With HSE06-D3(BJ)//r2SCAN+rVV10, we obtain for the reaction Si(SiH3)4(g) → Si(SiH3)3* + SiH3* (dissociative adsorption) at two bonded surface atoms (bare Ge and bare Ge) on otherwise H-covered Ge(110) (1.36 nm² cell) (remark: r2SCAN+rVV10 missed its lab check on barriers) an activation barrier (from the adsorbed state) of 0.98 eV, a transition-state energy (relative to the separated reactants) of 0.13 eV, a reverse barrier of 2.34 eV and an overall barrier (largest rise from any state to a later one) of 0.98 eV. With LAK ΔSCF on r2SCAN geometries, we obtain for an O atom (neighbours Ga at 1.85 Å (which has 4 O), Zn at 1.91 Å (4 O), In at 2.23 Å (5 O), In at 2.24 Å (6 O); 3.13 Å from the defect) at an O vacancy (charge +2; the missing O was bonded to 1 In and 2 Ga; nearest metals Ga at 1.7 Å, Ga at 2.2 Å, In at 2.3 Å, Zn at 3.1 Å and In at 3.3 Å) in a-InGaZnO (In:Ga:Zn = 2:1:1) (remark: not checked against measurements; a learned potential made the glass; includes a lasting rearrangement of the glass; without the cell's charged background, about 0.2 eV higher per unit of positive charge) a core-level O 1s binding-energy shift (relative to its element's mean in the defect-free film) of 0.87 eV. With HSE06 hybrid DFT, we obtain for a nearest-neighbor S_N–V_N pair in α-GaN (M_tot = 1 μ_B at q = +1, M_tot = 0 μ_B at q = 0) (remark: such energies were too low in their lab check) a vertical photoionization energy (electron release from charge 0) of 1.41 eV, a vertical emission energy if radiative (hole capture at charge 0) of 1.80 eV and a vertical photoionization energy (hole release from charge +1) of 3.21 eV. With LAK ΔSCF on r2SCAN geometries, we obtain for an O atom (of a hydroxyl; neighbours In at 2.21 Å (which has 6 O), In at 2.23 Å (6 O), In at 2.29 Å (6 O); H at 0.972 Å; 0.97 Å from the defect) at interstitial H (charge +1; as a hydroxyl; nearest metals In at 2.6 Å, In at 2.6 Å, In at 2.6 Å, Ga at 2.7 Å and In at 2.8 Å) in a-InGaZnO (In:Ga:Zn = 3:1:1) (remark: a learned potential made the glass; includes a lasting rearrangement of the glass; without the cell's charged background, about 0.2 eV higher per unit of positive charge) a core-level O 1s binding-energy shift (relative to its element's mean in the defect-free film) of 1.89 eV. With RPBE on rescaled r2SCAN geometries, we obtain for a free-standing 1.25 nm diameter [2-1-10] nanowire of Re (P63/mmc) (23 atoms per repeat) (remark: not checked against measurements) an excess energy over the bulk crystal (0 K) of 0.890 eV/atom and an excess energy per nominal surface area (0 K) of 2.98 J/m². Calculations on LiRh3 (No. 44) with PBEsol + Boltzmann transport (remark: the same calculation in r2SCAN missed its lab check) yield a phonon-limited resistivity at 673 K (along a) of 18.0 μΩ cm, a phonon-limited resistivity at 673 K (along b) of 44.8 μΩ cm, a phonon-limited resistivity at 673 K (along c) of 28.5 μΩ cm and a phonon-limited resistivity at 673 K (averaged over directions) of 26.6 μΩ cm. Calculations on the etch step (*N)2(*NH)SiF + FNO(g) → (*N)2SiF2 + *NH(NO) (FNO breaking the Si-N back bond (to *NH)) on (0001)-oriented β-Si3N4 capped with F and NH at respective areal densities of 6.0 and 6.0 per nm² (1.50 nm² surface cell) with HSE06-D3(BJ)//r2SCAN+rVV10 with a CCSD(T) cluster correction (remark: r2SCAN+rVV10 missed its lab check on barriers; a lower path may exist) yield an activation barrier (from the adsorbed state) of 1.47 eV, a transition-state energy (relative to the separated reactants) of 1.20 eV, a reverse barrier of 0.40 eV and an overall barrier (largest rise from any state to a later one) of 1.47 eV. Calculations on a Zn atom (bonded to 5 O; to 4 O without the defect; 2.37 Å from the defect) at interstitial H (charge +1; as a hydroxyl; nearest metals Zn at 2.4 Å, Zn at 2.4 Å, Zn at 2.4 Å, Ga at 2.6 Å and Zn at 2.8 Å) in amorphous gallium zinc oxide with an atomic Ga:Zn ratio of 1:2 with LAK on r2SCAN geometries (remark: such values missed their lab check; a learned potential made the glass; includes a lasting rearrangement of the glass) yield a quadrupole coupling C_Q of ⁶⁷Zn of 7.7 MHz. Calculations on subsurface N interstitial at the Al-terminated NiAl(100) surface (N in its lowest-energy position at 2.15–4.3 Å depth, 1.5 atoms nm⁻²) with rev-vdW-DF2 (remark: this method missed its lab check on pure metals) yield an energy relative to N on the surface of 2.59 eV. Calculations on the band of the Si-H stretch of SiH bonded to three Mo (one mode per cell) at the reacting site before the step Cl* + SiH3* → SiH3Cl (earlier: SiH3Cl dissociates at its bond to Cl) on bare Mo(110) (1.1 nm² cell) with DFT (PBEsol) (remark: such values missed their lab check in r2SCAN+rVV10) yield a harmonic wavenumber of 2128 cm-1. With DD-RSH-CAM, we obtain for B on Ga's site in β-Ga2O3 (C2/m) (on the 4i site with 4 O neighbours at a mean 1.85 Å) an emission width at 300 K (electron capture at charge +1) of 0.78 eV. Calculations on the reaction Ru(acac)2(CO)2* → Ru(CH3C(O)CC(CH3)O)(acac)(CO)2* + H* on Al-terminated RuAl(100) precovered with 22.3 Ru per nm² (1.61 nm² cell, acac: acetylacetonate) with r2SCAN+rVV10//rev-vdW-DF2 (remark: the same calculation in rev-vdW-DF2 missed its lab check on clean surfaces' barriers; the program warned about an electronic state; the search may have missed a lower arrangement of the layer; the clean surface was searched harder than the layer; it binds differently on the clean surface) yield an energy of the transition state less that on the clean surface, both relative to the gas of -1.58 eV. With rev-vdW-DF2, we obtain for TiCl4 adsorbed on the C2H5-precovered Al-terminated Al3Ti(110) surface (5.7 C2H5/nm²) (surface cell area 1.4 nm²) a longest Ti-Cl bond length within the adsorbate of 2.19 Å. Calculations on O interstitial near the amorphous Al2O3/amorphous InGaZnO4 interface (depth 6.0 Å in amorphous InGaZnO4 measured from interface 2, 2 O bonds in the +2 charge state, 1 Ga + 3 In + 1 Zn bonds in the -2 charge state) with HSE06 hybrid DFT (remark: one site in one model; a metastable level; includes a wider rearrangement of the stack; not converged with the cell's size; this method missed its lab check) yield a transition level above valence band of amorphous InGaZnO4 (+2/+1) of 1.36 eV, a transition level below conduction band of amorphous InGaZnO4 (+2/+1) of 1.27 eV, a transition level above valence band of amorphous Al2O3 (+2/+1) of 1.29 eV, a transition level below conduction band of amorphous Al2O3 (+2/+1) of 4.15 eV, a transition level above valence band of amorphous InGaZnO4 (-1/-2) of 1.26 eV and a transition level below conduction band of amorphous InGaZnO4 (-1/-2) of 1.36 eV. With r2SCAN with HSE06 band edges, we obtain for Pd_Te in alpha-TeO2 (using elemental reference phases for the atomic chemical potentials) (remark: not checked against measurements) a formation energy with Fermi level in mid gap of 2.46 eV and a most stable charge with Fermi level in mid gap of -2 e. With RPBE//rev-vdW-DF2, we obtain for CHCCHC* → 2 CHC* on Rh(100) an activation barrier from the adsorbed reactant of 0.96 eV. Calculations on the reaction [Cd(C2H8N2)(H2O)4]²⁺ + C2H8N2 ⇌ [Cd(C2H8N2)2(H2O)2]²⁺ + 2 H2O in aqueous solution (ligand, in any protonation state: ethylenediamine) with PBE0-D3(BJ)/SMD//B3LYP-D4 with 12 explicit outer waters (remark: the same calculation in ωB97M-V/SMD missed its lab check; the method's mean absolute error on like measurements is 3.3 log units; a structure keeps a stray imaginary mode) yield a log10 of the binding constant at 25 °C of 8.4. Calculations on a nearest-neighbor V_O–V_Si pair in ZrSiO4 (No. 141) (charge -3, spin 1/2, about Cs symmetry, nucleus: O with 2 Zr at 1.92 to 2.00 Å, 4.57 Å from the atom with the most spin) with r2SCAN on HSE06 geometries yield a quadrupole coupling eQVzz/h of ¹⁷O of 1.29 MHz and a net spin on the atom (in its Voronoi cell) of 0.035 electrons. Calculations on the gas-phase dissociative ionization e⁻ + YEt2(OH) → YEt2 + OH⁺ + 2 e⁻ with r2SCAN-D4//ωB97X-D3(BJ) (remark: not checked against measurements) yield a thermochemical threshold energy at 0 K of 18.37 eV. With r2SCAN meta-GGA, we obtain for an In atom (bonded to 6 O; 3.96 Å from the defect) at an O vacancy (charge +2; the missing O was bonded to 3 In; nearest metals In at 2.1 Å, In at 2.5 Å, In at 2.8 Å, Zn at 3.0 Å and Zn at 3.3 Å) in amorphous indium zinc oxide with an atomic In:Zn ratio of 2:1 (remark: such values missed their lab check, which had only other elements; a learned potential made the glass; includes a lasting rearrangement of the glass) a quadrupole coupling C_Q of ¹¹⁵In of 305 MHz and a field-gradient asymmetry η of 0.60. With r2SCAN+rVV10, we obtain for the etch step (*C)3CH + CF3(g) → (*C)3C• + CHF3(g) (CF3• taking H) on diamond(111) fully capped with H (one H per top C, 1.0 ML) (0.88 nm² surface cell) a C-H distance at the transition state (a bond that the reaction forms) of 1.48 Å, a C-H distance at the transition state (a bond that the reaction breaks) of 1.29 Å and a lower bound on the transition state's imaginary frequency of 1229 cm-1. With RPBE on rescaled r2SCAN geometries, we obtain for a free-standing [110] NW (diameter 1.18 nm) of Os2Al3 (No. 139) (periodic Al21Os14 cell of 35 atoms, current parallel to the wire, at 300 K) (remark: not checked against measurements; partly reconstructed from the ideal cut; its moments gain little, and may vanish with more k-points) a ballistic conductance of 4.33 G₀, a ballistic conductance per cross-sectional area of 0.301 ×10¹⁵ S/m², a ratio to the bulk's ballistic conductance per area of 0.540, a ratio to the bulk's conductivity (at the same constant relaxation time) of 0.237 and a share of the ballistic conductance in the majority spin channel of 55 %. With HSE06 on r2SCAN geometries, we obtain for an H on metal at an O vacancy holding one H (charge -1; with two electrons trapped on metals) in amorphous indium gallium oxide with an atomic In:Ga ratio of 1:1 (remark: such values missed their lab check, which had only other elements; a learned potential made the glass; some sites may ionize in a larger cell; some sites aren't minima in HSE06; some sites include a lasting rearrangement of the glass; most sites are probably less stable than at charge +1) a size of the quadrupole coupling C_Q of ²H (mean over 33 sites) of 0.068 MHz, a size of the quadrupole coupling C_Q of ²H (lowest of 33 sites) of 0.043 MHz, a size of the quadrupole coupling C_Q of ²H (highest of 33 sites) of 0.096 MHz, a scatter (1σ) of the size of the quadrupole coupling C_Q of ²H (over 33 sites) of 0.016 MHz, a size of the quadrupole coupling C_Q of ²H (mean over the 3 sites where it's bonded to 1 Ga) of 0.079 MHz and a size of the quadrupole coupling C_Q of ²H (mean over the 6 sites where it's bonded to 1 In) of 0.052 MHz. With DD-PBE0 on r2SCAN geometries, we obtain for interstitial Ni in amorphous HfSiO4 (charge state q = +1, arithmetic mean over cells) (remark: not checked against measurements; a learned potential made the glass) a barrier to migrate 10 Å from its lowest site of 0.92 eV. With HSE06 on r2SCAN+rVV10 geometries, we obtain for zinc-blende-type GaN alloyed with Be and Hf at cation fractions of 12.5% and 12.5%, respectively (relaxed lattice parameters and positions (zero stress), one Ga36Be6Hf6N48 SQS, no configurational averaging) (remark: not checked against measurements) an energy relative to the wurtzite phase of 11.5 meV per formula unit. With r2SCAN meta-GGA, we obtain for interstitial Mo in amorphous Sc2O3 (charge state q = +4, electron chemical potential at midgap, average over the cells' most stable sites) (remark: not checked against measurements; a learned potential made the glass) a solution energy (against bulk Mo) of -0.86 eV and a solution energy (against a free Mo atom) of -6.47 eV. With r2SCAN with HSE06 band edges, we obtain for Ru on Si's site in Si2CN4 (Aea2) (remark: a charge may not be stable; the carriers may be the host's own; a further charge may be stable) a highest stable charge of 2 e. Calculations on gold diffusion by exchange with a vacancy in RuSi (No. 221) (Si-substitutional, in a pair with V_Si, rich limits at Δμ_i = 0 or zero vacancy formation energy, whichever is reached first, without other compounds) with RPBE on r2SCAN geometries (remark: the same calculation in r2SCAN missed its lab check; may not be converged with the cell's size; diffusion in real samples may be far faster) yield an activation energy of diffusion with equilibrium vacancies (Ru-rich) of 2.00 eV and an activation energy of diffusion with equilibrium vacancies (Si-rich) of 2.47 eV. Calculations on the gas-phase ion-pair formation e⁻ + SeCl(NEt2) → SeCl⁻ + NEt2⁺ (rearranged) + e⁻ with ωB97M-V//ωB97X-D3(BJ) (remark: not checked against measurements) yield a thermochemical threshold energy at 0 K of 4.97 eV. With ωB97M-V/C-PCM//B3LYP-D4, we obtain for the Si(OSiH3)(NH2)2-NHSiH3 + H2PO4⁻ reaction in water (Si–N cleavage, silicon oxynitride cluster model) (extra explicit waters: 3, etchant: 1 M, mechanism: associative) (remark: this method missed its lab check; the change with temperature is unreliable; ωB97M-V's Si-N barriers are far below those from measured etch rates) a log10 of the Eyring rate per bond in s⁻¹ (80 °C, 1 mol/L of etchant) of 4.9 and a log10 of the Eyring rate per bond in s⁻¹ (160 °C, 1 mol/L of etchant) of 4.5. With PW6B95-D3(BJ)//ωB97X-D3(BJ), we obtain for the gas-phase ligand-exchange reaction PtF6 + SiH3N(CH3)2 → Pt(N(CH3)2)F5 + SiH3F (remark: not checked against measurements; one step's saddle wasn't found in DFT; strong spin-orbit coupling is left out) a transition-state enthalpy at 298 K (relative to the separated reactants, triplet path, step 2 of 2) of -224.1 kJ/mol. Calculations on Ga_Hf defect near the interface between amorphous HfO2 and the amorphous In3GaZn2O8 beneath it (site in the amorphous HfO2 film, 5.8 Å off interface 1, CN = 6 (O)) with HISS (remark: one site in one model; involves a charge at which the stack's own anions bond to each other; the same calculation in HSE06 missed its lab check) yield an effective correlation energy U (charge 0) of -1.26 eV.